DFT results

Q: What does r2SCAN ΔSCF on r2SCAN+rVV10 geometries give for a Cl atom (bonded to Si) of intact adsorbed SiMe2Cl2 on Ru(0001)-p(2×2)-O (θ = 1/4, hcp sites) (surface coverage 0.99 nm⁻²) (remark: not checked against measurements; at best metastable, as a reacted form is lower; the hole is probably overscreened in this small cell; a charge-transfer final state, so the main line may lie higher)?
A: The core-level Cl 2p3/2 binding-energy shift (relative to Cl bonded to Si in gaseous SiMe2Cl2, after adding the adsorbate-free surface's work function) is -0.42 eV and the final-state (screening) part of the Cl 2p3/2 shift (relative to Cl bonded to Si in gaseous SiMe2Cl2, after adding the adsorbate-free surface's work function) is -1.24 eV.

Task: estimate the PBEsol ΔSCF on r2SCAN+rVV10 geometries result for a Cl atom (bonded to Si of the surface) of reacted Cl2 (split into Cl (on Ge) and Cl (on Si)) on H-terminated Si0.5Ge0.5(100)-(2×1) (one H per dimer atom) (surface coverage 0.82 nm⁻²) (remark: not checked against measurements; one random arrangement of the alloy; other products may be lower).
Answer: Cl 2p3/2 CLS vs. Cl-bonded Cl in gas-phase Cl2 -4.12 eV